First-principles data

We ran HSE06 on r²SCAN+rVV10 geometries on a nonpolar o-phase (Pbcn) ZrO<sub>2</sub> (101) film with 8 layers of metal ions and vacuum on both sides (Miller indices referred to a 5.0 × 5.6 × 5.2 Å cell, clean surface) (remark: not checked against measurements; the Pbcn crystal isn't quite a minimum; the film left that phase as it relaxed, and what it became depends on the search) and found that its surface excess energy per unit area relative to the parent crystal, averaged over both sides is 1.078 J/m^2, its ΔE<sub>tot</sub> w.r.t. the bulk P21/c phase is 453.1 meV per cation and its magnitude of the vacuum-level step across the film is 0.01 eV.
When a Pca2_1 Hf<sub>0.5</sub>Zr<sub>0.5</sub>O<sub>2</sub> (100) slab in vacuum (4 cation layers) (unpassivated surfaces, lateral cell optimized, polar direction c, Hf and Zr ordered in alternate layers, areas and face polarities refer to the film as cut) is calculated with r²SCAN on r²SCAN+rVV10 geometries (remark: not checked against measurements; the film left that phase as it relaxed, and what it became depends on the search), the surface excess energy per unit area relative to the parent crystal, averaged over both sides is 1.079 J/m^2, the ΔE<sub>tot</sub> w.r.t. the bulk P21/c phase is 483.9 meV per cation and the difference in vacuum energy level, positively poled face minus negatively poled face is 0.01 eV.
We ran one-shot HSE06 on r²SCAN+rVV10 orbitals and geometries on a Pca2_1 HfO<sub>2</sub> (111) slab in vacuum (5 cation layers) (polar along c, each face carrying 1 H<sub>2</sub>O per 45 Å² surface cell) (remark: not checked against measurements; includes the effect of the field from its faces' net charge) and found that its surface excess energy per unit area relative to the parent crystal and gaseous H<sub>2</sub>O at 0 K, averaged over both sides is 0.831 J/m^2 and its relative energy (references: bulk monoclinic P21/c and free H<sub>2</sub>O, 0 K) is 304.9 meV per cation.